Simulation summary

Mn₈O₂₉Sr₁₆ (space group P1, triclinic) was studied in r²SCAN+U, where its bulk modulus equals 114 GPa.

Au₃Cu₂ (space group P4₁32, cubic) was studied in r2SCAN, where its bulk modulus equals 156 GPa.

Within r2SCAN, Zr3Ge2N2 (space group R-3m) is found to have a bulk modulus of 159 GPa.

GeS₄Sc₅ (space group I4/m, tetragonal) was studied in r2SCAN, where its bulk modulus equals 98 GPa.

Within r²SCAN+rVV10, Ba₅P₃ (space group R3̄m, rhombohedral) is found to have a bulk modulus of 12 GPa.

Ag₁₇Ca₂ (space group R3̄m, rhombohedral) was studied in r2SCAN, where its bulk modulus equals 84 GPa.

Within r2SCAN, Ge₁₅SbTa₄₈ (space group P1, triclinic) is found to have a bulk modulus of 206 GPa.

PdS2 (space group C2/c) was studied in r²SCAN+rVV10, where its bulk modulus equals 67 GPa.

Cd2TaN3 (space group Cmc21) was studied in r2SCAN, where its bulk modulus equals 132 GPa.

Ba₃O₉Ru₂Zn (space group P6₃/mmc, hexagonal) was studied in r2SCAN, where its bulk modulus equals 121 GPa.

Nd2ScSi2 (space group P4/mbm) was studied in r2SCAN, where its bulk modulus equals 79 GPa.

Mg₂O₆SnTi (space group R3̄, rhombohedral) was studied in r2SCAN, where its bulk modulus equals 168 GPa.

As₂Cd₂Li₄S (space group P3̄m1, trigonal) was studied in r²SCAN+rVV10, where its bulk modulus equals 46 GPa.

Within r²SCAN+U, LiGeVO4 (space group Imma) is found to have a bulk modulus of 171 GPa.

Ca₉In₂O₁₂ (space group P1, triclinic) was studied in r2SCAN, where its bulk modulus equals 95 GPa.

Within r2SCAN, MgN₅Zr₄ (space group I4/m, tetragonal) is found to have a bulk modulus of 243 GPa.